Computed values

Compound; Space group; System; Theory; Remark; Result
Tl3Ca4O9; C2/m; -; r2SCAN, from the Fermi surface; -; mean plasma frequency 0.83 eV
pseudowollastonite-type SrGeO₃; -; -; HSE06; -; lattice thermal conductivity in its best direction at 300 K by the Boltzmann equation in HSE06 2.05 W/(m K)
Gd₄AsSe₃; No. 139; -; r2SCAN; -; volume 24.9 Å³ per atom
La3B2N4; Immm; -; r2SCAN; -; computed band gap 0.00 eV
Al₅As₃S₃; No. 8; -; G0W0 with the Wannier-Mott model (from r2SCAN); with the binding by the Wannier-Mott model; "computed optical gap by G0W0 and the Bethe-Salpeter equation 2.86 eV; energy of the lowest direct exciton by G0W0 and the Bethe-Salpeter equation 2.86 eV"
La2N2S; C2/m; -; r2SCAN; -; "shear modulus 57 GPa; Young's modulus 142 GPa"
GeSi₂O₆; No. 5; -; HSE06; -; volume 13.3 Å³ per atom
thallium platinum selenide TlPt₂Se₃; No. 164; temperature: 900, bands: hse06, carriers: holes, doping: 19; r2SCAN's bands fitted to HSE06's (with spin-orbit coupling); -; band gap of the bands used, in HSE06 with spin-orbit coupling 0.50 eV
strontium copper arsenide SrCu₃As₂; No. 12; -; r2SCAN, with independent particles; -; "film's extinction coefficient k at 365 nm 2.08; film's refractive index n at 365 nm 2.52"
Al₂Ge₂O₇; No. 15; temperature: 300, mass of: Al, mass: 87.6; Boltzmann equation in r2SCAN, with Al's mass set to 87.6; -; "share of the lattice thermal conductivity that is tunnelling between modes at 300 K by the Boltzmann equation in r2SCAN, with one element's mass changed 3.56 %; share of the heat-carrying phonons' scattering that is by four-phonon collisions at 300 K by the Boltzmann equation in r2SCAN, with one element's mass changed 8.6 %; free path beyond which half of the heat is carried at 300 K by the Boltzmann equation in r2SCAN, with one element's mass changed 105.9 nm; lattice thermal conductivity along a at 300 K by the Boltzmann equation in r2SCAN, with one element's mass changed 11.22 W/(m K); lattice thermal conductivity along b at 300 K by the Boltzmann equation in r2SCAN, with one element's mass changed 12.12 W/(m K); lattice thermal conductivity along c at 300 K by the Boltzmann equation in r2SCAN, with one element's mass changed 11.34 W/(m K)"
Hf₂AsTe₂; No. 166; -; PBEsol; -; net moment 0.00 μB per atom
sodium manganese germanide NaMn₂Ge₂; No. 139; -; Meep, on r2SCAN; -; "wire-grid extinction ratio at 193 nm 17.8 dB; wire-grid transmittance at 193 nm 28 %"
barium copper tin selenide BaCu₂SnSe₄; No. 152; (101̄2)-oriented surface; r2SCAN; -; surface energy 0.43 J/m²
yttrium scandium sulfide YScS₃; No. 62; -; HSE06; -; computed least direct gap 2.95 eV
YGaN2; Pmc21; -; G0W0@r2SCAN; -; computed excess of the least direct gap over the band gap by G0W0, before the exciton 0.15 eV
titanium vanadium oxide TiV₂O₇; No. 205; -; r2SCAN; without LO-TO splitting; top optical phonon 1049 cm⁻¹
scandium zirconium nitride ScZr₅N₆; No. 12; -; phonons alone in r2SCAN, at 300 K; -; "mean free path of electrons at 300 K in r2SCAN, with any correction for spin-orbit coupling 5.7 nm; phonon-limited resistivity at 300 K 18.17 μΩ cm"
Ga2Si4O11; P1; -; r2SCAN+rVV10; -; "density 3.19 g/cm³; energy above competing phases 73 meV/atom; cohesive energy 6.05 eV/atom"
Ti₂Gd₂O₅Te₂; No. 139; -; r2SCAN; -; "density 6.06 g/cm³; energy above competing phases 38 meV/atom; cohesive energy 6.18 eV/atom"
NaMg₃H₂As₃O₁₂; No. 15; -; r2SCANh; -; energy of formation -1.97 eV per atom
niobium oxide Nb₂O₃; No. 15; -; r2SCAN; -; "product of λ and the phonons' mean square energy in r2SCAN 512 meV²; logarithmic mean energy of the phonons that couple in r2SCAN 33.4 meV"
erbium platinum silicide Er₃Pt₂Si₃; No. 63; -; r2SCAN; -; "density 10.67 g/cm³; energy above competing phases 0 meV/atom; states at Fermi level 0.25 per eV per atom"
La₂GeSi₂; No. 63; -; r2SCAN, from the optical spectrum; -; plasma energy of the free electrons 3.36 eV
iron aluminum germanide Fe₄AlGe; No. 156; double counting: fixed, bands: r2scan, kelvin: 600, wavelength: 5000; r2SCAN+DMFT at 600 K with a fixed double counting; -; "paramagnet's gap in DMFT's optics 0.0 eV; reflectance at 5000 nm by DMFT 79 %; absorption coefficient at 5000 nm by DMFT 20.9 per μm; weight of the conductivity under 0.5 eV by DMFT, as a share of the bands' 119 %; solar absorptance of a flat surface by DMFT 43.2 %; daylight transmittance of a metal's 10 nm film by DMFT 29 %"
Ti₃B₃N; No. 63; -; r2SCAN+rVV10; -; net moment 0.00 μB per atom
CuBe2GaS4; I-4; -; a fit to the RPA's screening (on r2SCAN's bands); -; inverse range of the screening 1.32 Å⁻¹
ordered CdSe₀.₂S₀.₈; No. 82; temperature: 300; r2SCAN+rVV10; -; "lattice thermal conductivity in its best direction at 300 K by the Boltzmann equation in r2SCAN 8.36 W/(m K); mean lattice thermal conductivity with one isotope of each element at 300 K by the Boltzmann equation in r2SCAN 8.01 W/(m K); share of the heat-carrying phonons' scattering that is by four-phonon collisions at 300 K by the Boltzmann equation in r2SCAN 30.6 %; free path beyond which half of the heat is carried at 300 K by the Boltzmann equation in r2SCAN 185.8 nm; lattice thermal conductivity along a at 300 K by the Boltzmann equation in r2SCAN 8.36 W/(m K); lattice thermal conductivity along b at 300 K by the Boltzmann equation in r2SCAN 8.36 W/(m K)"
titanium zinc nitride Ti₄ZnN₂; No. 63; (130)-oriented surface; r2SCAN; -; surface energy 1.91 J/m²
ThGeO4; I41/amd; -; r2SCAN; -; computed band gap 4.71 eV
calcium cadmium oxide Ca₃CdO₄; No. 65; -; strained cells' levels (r2SCAN, without spin-orbit coupling); -; electrons' deformation potential 4.4 eV
ordered Sc₀.₂₅Al₀.₇₅N; No. 8; -; r2SCAN, over all directions; -; mean electron mass 0.35 electron masses
Zr-Co-Ga compound Zr₃Co₃Ga; No. 63; -; r2SCAN; -; volume 15.8 Å³ per atom